Simulation summary

gaseous InMe(OH), name: hydroxo(methyl)indium by CCSD(T)//ωB97X-D3(BJ) (remark: not checked against measurements) => ionization energy without geometry relaxation 7.57 eV, adiabatic IP 6.69 eV, vertical electron affinity 1.35 eV, adiabatic electron affinity Eea 1.71 eV, anion vertical detachment energy 2.04 eV
SrF2(111), reaction Sr* + pyridine(g) → Sr(py)* (py = pyridine) at a top Sr atom (originally bonded to 7 F), 1.29 nm² cell by rev-vdW-DF2//r2SCAN+rVV10 (remark: not checked against measurements) => reaction energy ΔE for taking up the ligand -0.55 eV
T-phase (P42/nmc) HfO₂ (110) film with 6 layers of metal ions and vacuum on both sides, orientation given for a 3.6 × 3.6 × 5.2 Å bulk cell, each surface carrying 1 adsorbed HCl per 26 Å² by PBEsol on r2SCAN+rVV10 geometries (remark: not checked against measurements; the film left that phase as it relaxed, and what it became depends on the search; the bare film was held to its symmetry) => binding energy per adsorbed HCl relative to the pristine film (negative for favorable binding) -2.919 eV
bare TiN(100), reaction MoCl5 → MoCl4* + Cl* at a full inhibitor layer of butylamine (bound by BuNH2 → C4H10N* + ½ H2; 5.6 per nm²), 1.78 nm² cell by rev-vdW-DF2//r2SCAN+rVV10 (remark: not checked against measurements; from a constrained structure, not a true saddle; the adsorbed precursor is ionized, so this holds only at about one per cell) => ETS − EIS, with the adsorbed state as initial state (IS) 0.73 eV
Si₂N₂O in Cmc2₁, Si vacancy, charge -3, spin 1/2, about C1 symmetry, nucleus: Si with 3 N at 1.63 to 1.77 Å and 1 O at 1.65 Å, 3.01 Å from the atom with the most spin by r2SCAN on HSE06 geometries (remark: the isotropic part lacks core polarization) => isotropic part of the ²⁹Si hyperfine tensor 11.5 MHz, axial spin-dipolar term b of the ²⁹Si A-tensor (A∥ = a_iso + 2b) 0.53 MHz
amorphous-phase InGaZnO₄, O atom (bonded to 1 In, 1 Ga and 2 Zn; 2.67 Å from the defect) at an O vacancy (charge +2; the missing O was bonded to 2 In and 2 Ga; nearest metals Ga at 2.2 Å, In at 2.3 Å, Ga at 2.3 Å, In at 2.7 Å and Zn at 3.0 Å) by r2SCAN meta-GGA (remark: such values missed their lab check; a learned potential made the glass; includes a lasting rearrangement of the glass; the sign means little, as η is near 1) => ¹⁷O NMR quadrupolar coupling parameter C_Q 2.67 MHz, electric field gradient asymmetry parameter 0.95
amorphous Al₂O₃ surface with an OH density of 7.2 nm⁻², reaction [C6H6N]* + Ru(tmm)(CO)3 → [C6H6N]Ru(tmm)(CO)2* + CO (Ru(tmm)(CO)3 = tricarbonyl(trimethylenemethane)ruthenium) at a full inhibitor layer of aniline (bound by aniline + OH* → C6H6N* + H2O; 4.5 per nm²), less one molecule per cell,, supercell area of 1.11 nm² by rev-vdW-DF2//r2SCAN+rVV10 (remark: not checked against measurements; an unconfirmed saddle; one patch of a glass that a learned potential made; the slab has a lower form) => ETS − E(separated reactants) 1.36 eV, ETS − EIS, with the adsorbed state as initial state (IS) 1.79 eV
VOF⁺ formation from gas-phase VOF₂ (e⁻ + VOF₂ → VOF⁺ + F + 2e⁻) by CCSD(T)//ωB97X-D3(BJ) (remark: not checked against measurements; some of this molecule's thresholds have a large triples correction) => thermochemical threshold at 0 K 14.47 eV
gas-phase reaction between VOCl₃ and N₂H₄ yielding the addition product V(NH₂NH)(OH)Cl₃ by ωB97X-D3(BJ) => V partial charge in the first reactant (Hirshfeld scheme) 0.45 e, length of the hydrogen–nitrogen bond that reacts in the second reactant 1.02 angstrom, Mayer bond order in reactant 2 of the H–N bond involved in the reaction 0.99
gas-phase dissociative ionization e⁻ + ZrF2(NMe2)2 → ZrF2(NMe2) + NMe2⁺ + 2 e⁻ by PBE0-D3(BJ)//ωB97X-D3(BJ) (remark: not checked against measurements; a ground state's spin is unsure; the ion is taken intact, though it has a lower isomer) => thermochemical threshold at 0 K 12.30 eV
otherwise hydrogen-terminated Si(001) 2x1 surface, reaction GeCl4(g) → GeCl3* + Cl* (dissociative adsorption; GeCl3 goes to the Si atom and Cl to the Ge atom) at neighbouring atoms of two dimers in one row (bare Si and bare Ge), surface supercell of 2.36 nm² by HSE06-D3(BJ)//r2SCAN+rVV10 (remark: not checked against measurements) => adsorption energy before reaction, E(adsorbed) − E(separated) -0.55 eV, ΔE_rxn from the separated reactants to the product -3.09 eV, reaction energy at the most stable site found, from separated reactants to product -3.42 eV
hydrolysis of Si(OH)₃–OSiF₃ (a cluster mimicking SiO₂) at the Si–O bond promoted by H₃PO₄(aq), 1 M etchant, 3 more waters treated explicitly, associative channel by ωB97M-V/C-PCM//B3LYP-D4 (remark: this method missed its lab check; the change with temperature is unreliable) => log₁₀(k_TST/s⁻¹) per bond (80 °C, [etchant] = 1 M) -1.8, log₁₀(k_TST/s⁻¹) per bond (160 °C, [etchant] = 1 M) -1.4